- a-InGaO (In:Ga = 3:1), In atom (bonded to 6 O at 2.09 to 2.23 Å), pristine structure from quench run 5: LAK on r2SCAN geometries (remark: such values missed their lab check, which had only other elements; a learned potential made the glass) QCC C_Q for In-115 155 MHz